Cd3 Mg2 S4 Se1 [R3m, #160]
functional: r2SCAN
energy of formation: -1.13 eV/atom

Ag2 Ge1 Hg1 Te4 [I-4, #82]
functional: LDA
remark: doubtful: it includes the strain energy of another functional's geometry
energy of formation: -0.03 eV/atom

Ir2 Rh1 Y3 Zn3 [P-62m, #189]
functional: HSE06
remark: doubtful: it includes the strain energy of another functional's geometry
energy of formation: -0.80 eV/atom

C4 Li3 N4 Na1 [Pm, #6]
functional: r2SCAN
remark: doubtful: the cell isn't fully relaxed
energy of formation: -0.37 eV/atom

Mg1 N6 [Fddd, #70]
functional: PET-OMAD-S (machine-learned potential)
remark: doubtful: it relaxed to a cell whose proportions differ from the given one's by over 8%
energy of formation: -0.03 eV/atom

RbSnCl2I [P21/m]
functional: HSE06
energy of formation: -1.35 eV/atom

BaSr3Cu2 [C2/m]
functional: PET-OMat-S (machine-learned potential)
energy of formation: -0.06 eV/atom

Ag6Cu3AlIn2 [C2/m]
functional: MACE-MPA-0 (machine-learned potential)
energy of formation: 0.01 eV/atom

SrCaPd2Ga4Si2 [C2]
functional: HSE06
energy of formation: -0.63 eV/atom

Hf2Zr4S3 [P-1]
functional: AM05
remark: doubtful: it includes the strain energy of another functional's geometry
energy of formation: -1.08 eV/atom

Cd1 S2 Se1 Te1 Zn3 [Imm2, #44]
functional: PBEsol
energy of formation: -0.59 eV/atom

K1 Li2 Lu1 Sb2 [P-3m1, #164]
functional: r2SCAN+rVV10+SOC
remark: doubtful: it includes the strain energy of another functional's geometry
energy of formation: -0.86 eV/atom

BaCaLa [P4/nmm]
functional: r2SCAN+SOC
energy of formation: 0.05 eV/atom

Nb1 S6 Sn2 [C2/m, #12]
functional: r2SCAN+D3(BJ)-ATM
energy of formation: -0.75 eV/atom

Ga8S8TeSe3 [Pmm2]
functional: PBEsol+D3(BJ)
remark: doubtful: it includes the strain energy of another functional's geometry
energy of formation: -0.72 eV/atom

Cd4 Pb1 Te5 [I4/m, #87]
functional: PET-OMat-S (machine-learned potential)
energy of formation: -0.30 eV/atom

Cs4 Re6 Se13 [C2/c, #15]
functional: LDA
remark: doubtful: it includes the strain energy of another functional's geometry
energy of formation: -0.68 eV/atom

In1 S1 Sc2 [R3m, #160]
functional: r2SCAN
energy of formation: -1.31 eV/atom

Mo1 Ni2 [I4/mmm, #139]
functional: r2SCAN+rVV10
remark: doubtful: it includes the strain energy of another functional's geometry
energy of formation: 0.03 eV/atom

Rh4 Sc1 [I4/m, #87]
functional: PET-MAD-S 1.6 (machine-learned potential)
energy of formation: -0.46 eV/atom

Fe2Ge [I4/mmm]
functional: r2SCAN+rVV10
remark: doubtful: it includes the strain energy of another functional's geometry
energy of formation: 0.00 eV/atom

As1 Ba1 H1 Mg1 [P4/nmm, #129]
functional: r2SCAN
energy of formation: -1.00 eV/atom

Sc2BiSbS4 [C2]
functional: LDA
remark: doubtful: it includes the strain energy of another functional's geometry
energy of formation: -1.32 eV/atom

Co2 La2 Mg1 [Immm, #71]
functional: PBEsol
energy of formation: -0.03 eV/atom

Si5C3 [P3m1]
functional: MACE-MPA-0 (machine-learned potential)
energy of formation: 0.07 eV/atom

WRu3CoSi5 [P4mm]
functional: HSE06
remark: doubtful: it includes the strain energy of another functional's geometry
energy of formation: -0.45 eV/atom

ordered HfS1.4Se0.6 [Cm, #8], 2D sheet, thickness 1 layer
functional: r2SCAN+rVV10+SOC
remark: doubtful: it includes the strain energy of another functional's geometry
energy of formation: -1.71 eV/atom

Lu1 Po6 Rb3 Sc2 [C2/m, #12]
functional: PBEsol
remark: doubtful: it relaxed to a cell whose proportions differ from the given one's by over 8%
energy of formation: -1.00 eV/atom

Hf1 In5 Lu2 [Cmmm, #65]
functional: r2SCAN+SOC
remark: doubtful: it includes the strain energy of another functional's geometry
energy of formation: -0.36 eV/atom

HfZr2N [Cmc21]
functional: PBEsol
energy of formation: -1.02 eV/atom

K2NaCuF6 [Fm-3m]
functional: PBEsol
remark: not the ground state
energy of formation: -2.29 eV/atom

Ga2 Nb1 W5 [P-4m2, #115]
functional: SevenNet-l3i5 (machine-learned potential)
energy of formation: -0.02 eV/atom